Calculated properties

thermal W ALD on a W(110) surface with Cp2WH2 as precursor and N₂O as co-reactant (doses: 10 Pa for 2 s then 100 Pa for 10 s, with 5 s purges) was studied in a mean-field microkinetic model on optB88-vdW//rev-vdW-DF2 (worse than guessing on published processes) (remark: this model missed its lab check; the precursor already loosens a ligand as it lands; the model has no sink for the precursor's carbon, so any that stays limits growth; saturation is unsure, as dense layers rebuild the surface; no growth of W, with solid W17O47 favoured; that may be false, as this functional puts deposition too far uphill), where its net W growth per cycle (100 °C) equals 0.00 atoms/nm² and its net W growth per cycle (200 °C) equals 0.00 atoms/nm².